At the hybrid DFT (HSE06) level, a neutral S vacancy (V(S)) (site 2 of 2) in Ta₆CoC₃S₆ (#12) (pure-element reservoirs, 32-atom supercell) (remark: doubtful: it includes the strain energy of another functional's geometry) shows a formation enthalpy of 2.58 eV. At the hybrid DFT (HSE06) level, a neutral Sc-on-Zr antisite in ScZrSnC (P-6m2) (32-atom cell, from the pure elements) (remark: doubtful: it includes the strain energy of another functional's geometry) shows a formation enthalpy of 0.24 eV. At the hybrid DFT (HSE06) level, a neutral P-on-As antisite (next to 2 Al and 2 Ga) in Ga2Al2P3As (P1) (32-atom cell, from the pure elements) (remark: doubtful: it includes the strain energy of another functional's geometry) shows a formation enthalpy of -0.17 eV. At the MACE-MPA-0 (machine-learned potential) level, a neutral Au vacancy (V(Au)) (10-fold site) in intermetallic Ti₃Au₄ (#139) (35-atom cell, Au-rich growth conditions) shows a formation enthalpy of 1.33 eV. According to DFT-PBEsol, a neutral N vacancy (next to 4 Al and 2 Sc) in Sc3InAl2N6 (P2/m) (24-atom cell, from the pure elements) has a formation enthalpy of 3.60 eV. According to DFT-PBEsol, a neutral Ca-on-Sn antisite in Ca2ZnSn (P4/mmm) (32-atom cell, from the pure elements) has a formation enthalpy of 1.84 eV. According to r²SCAN+D3(BJ), a neutral Se vacancy (site 3 of 7) in Sn3GeSSe7 (P3m1) (48-atom cell, from the pure elements) (remark: doubtful) has a formation enthalpy of 0.81 eV. At the DFT (r2SCAN) level, a neutral Zr-on-Hf antisite in HfZrTi2Si8 (Pmm2) (48-atom cell, from the pure elements) shows a formation enthalpy of -0.27 eV. At the MACE-MPA-0 (machine-learned potential) level, a neutral Mn vacancy (V(Mn)) in lithium manganese zirconium selenide Li₂MnZrSe₄ (#10) (pure-element reservoirs, 32-atom supercell) (remark: not the ground state) shows a formation enthalpy of 0.77 eV. At the PET-OMat-S (machine-learned potential) level, a neutral Ca-on-Al antisite (Ca(Al)) in intermetallic CaCuZnAl (#160) (pure-element reservoirs, 32-atom supercell) shows a formation enthalpy of 1.57 eV. At the hybrid DFT (HSE06) level, a neutral Au-on-Zn antisite (Au(Zn)) (11-fold site) in intermetallic Au₂Zn₃Sn₂ (#194) (pure-element reservoirs, 42-atom supercell) (remark: doubtful: it includes the strain energy of another functional's geometry) shows a formation enthalpy of -0.42 eV. According to HSE06+D3(BJ), a neutral I vacancy (V(I)) (site 2 of 2) in SnI₂O₆F₂ (#4) (pure-element reservoirs, 44-atom supercell) (remark: doubtful: it includes the strain energy of another functional's geometry) has a formation enthalpy of 4.21 eV.